Computed values

Q: What does TM give for MoIrNi in P21/m?
A: The calculated bandgap is 0.00 eV.

Q: What does HSE06 hybrid DFT give for La2OsIrSi4 in Amm2?
A: The calculated bandgap is 0.00 eV.

Task: estimate the rev-vdW-DF2 result for trigonal Mo₂ZrSe₅Te in No. 156.
Answer: calculated bandgap 0.00 eV

Task: estimate the AM05 result for monoclinic Pt₂CuAl in No. 10 (+2% strain along [001], no Poisson relaxation).
Answer: calculated bandgap 0.00 eV

Q: What does r2SCAN meta-GGA give for orthorhombic Ti₂CoIrGe₂ in No. 26?
A: The calculated bandgap is 0.00 eV.

Q: What does B3LYP give for orthorhombic carbon diselenide in No. 62?
A: The calculated bandgap is 3.10 eV.

Task: estimate the mBJ result for tetragonal Al₄SnSiS₂ in No. 82.
Answer: calculated bandgap 1.31 eV

Q: What does DFT-LDA give for tetragonal MgZnSe₂ in No. 122?
A: The calculated bandgap is 1.72 eV.

Task: estimate the HSE06 hybrid DFT result for rhombohedral AgYPo₂ in No. 166.
Answer: calculated bandgap 1.16 eV

Q: What does HISS give for monoclinic Mo₄TiSTe₉ in No. 8?
A: The calculated bandgap is 0.00 eV.

Q: What does GGA-PBEsol give for monoclinic Mg₂ZnHgSe₄ in No. 8 (uniaxial [100] strain of -2%)?
A: The calculated bandgap is 1.04 eV.

Task: estimate the HSE06 hybrid DFT result for LaCoGeN in P4/nmm.
Answer: calculated bandgap 0.00 eV

Q: What does DFT-LDA give for triclinic C₁₂H₁₆Cl₄N₂O₆Pt in No. 2?
A: The calculated bandgap is 1.47 eV.

Q: What does HSE06 hybrid DFT give for orthorhombic V₁₁Mo in No. 71 (uniaxial [010] strain of +0.75%)?
A: The calculated bandgap is 0.00 eV.

Q: What does PBEsol+D3 give for MgAu4As2 in P42/mnm?
A: The calculated bandgap is 0.00 eV.

Task: estimate the DFT-LDA result for Sn4S7Te in P3m1 (remark: doubtful: the cells may differ in a second way, such as a distortion that only some of them made, so their differences needn't come from the stated change).
Answer: calculated bandgap 0.00 eV